When a (0001) film of Pb (t ≈ 15 Å, outermost Pb atoms replaced with Cd) is calculated with PW91, the vacuum work function is 4.12 eV.